First-principles data

| formula | symmetry | case | functional | remark | result |
|---|---|---|---|---|---|
| NdTh | R-3m | - | r2SCAN+rVV10 | - | ΔH_f 0.02 eV/atom |
| ZnGeN2 | I-42d | temperature: 300, grain: 20 | Boltzmann equation in PET-MAD, on a structure that the potential relaxed and DFT didn't | - | average lattice thermal conductivity at room temperature from the Boltzmann transport equation with a machine-learned potential 64.07 W/(m·K); highest principal lattice thermal conductivity at room temperature from the Peierls–Boltzmann equation with a machine-learned force field 67.31 W/(m·K); smallest eigenvalue of κ_lat (ML potential, phonon BTE, T = 300 K) 62.45 W/(m·K); highest-to-lowest directional ratio of lattice thermal conductivity κ_l at room temperature obtained by solving the BTE with a machine learning potential (MLP) 1.08; direction-averaged LTC in the isotopically pure limit at room temperature (MLP-based phonon BTE) 70.63 W/(m·K); average phonon linewidth as a percentage of frequency at room temperature from a BTE calculation with a machine learning potential (MLP) 0.62 % |
| RhNbGe | P-62m | - | r2SCAN+rVV10 | - | net magnetic moment μ 0.00 Bohr magnetons per atom |
| Zn6Mn5Ge3N14 | P3 | - | DFT (r2SCAN) | - | volume per atom 11.4 Å3/atom |
| Zr4N4SeBr2 | R-3m | - | r2SCAN+D4 | - | ΔH_f -1.94 eV/atom |
| Sr2TeF2 | I4/mmm | - | DFT (r2SCAN) | - | interband spacing to the next-higher band at the electron band edge 0.60 eV; minimum VB1–VB2 splitting over states near the VBM 1.20 eV; lowest hole effective mass in any crystal direction 0.44 m_e; energy separation between the VBM and the opposite-spin valence band edge 0.00 eV; energy separation to the next band at the valence band maximum 1.30 eV |
| Tc5Si3 | P63/mcm | (0001) face | DFT (r2SCAN) | - | surface formation energy 2.17 J m⁻² |
| TlPaO3 | Pm-3m | - | hybrid DFT (HSE06) | - | ΔH_f -2.83 eV/atom |
| InCd2AgS4 | I-4 | - | hybrid DFT (HSE06) | - | calculated smallest direct gap 1.72 eV |
| CaMnSb3 | Pbcm | (100) surface | DFT (r2SCAN) | perhaps lowered by a distortion | surface formation energy 0.58 J m⁻² |
| TiSc3N4 | Pm-3m | - | DFT (r2SCAN) | - | net magnetic moment μ 0.00 Bohr magnetons per atom |
| beta-V2O5 | P21/m | - | r2SCAN+U | - | elastic shear modulus 38 GPa; Young modulus 90 GPa |
| TaSbO4 | Cc | - | hybrid DFT (HSE06) | - | ΔH_f -2.27 eV/atom |
| BiPb3In | Cm | - | r2SCAN+rVV10 | - | ΔH_f 0.03 eV/atom |
| CaMgMn2O4 | Pmn21 | - | DFT (r2SCAN) | - | piezoelectric coefficient e_33 along the direction of its maximum 1.37 C/m²; piezoelectric charge coefficient d_33 along the direction of its maximum 30.9 pC/N; maximum shear-mode piezoelectric charge coefficient 38.8 pC/N; piezoelectric d coefficient for hydrostatic loading 2.9 pC/N; minimum principal strain per unit electric field along the polar axis -16.9 pC/N; highest e31,f of a substrate-clamped film 1.69 C/m² |
| K2AuP | Cmcm | - | DFT (r2SCAN) | - | mass per unit volume 4.54 g/cc; energy above the convex hull of competing phases -60 meV/atom; energy of cohesion 2.73 eV/atom |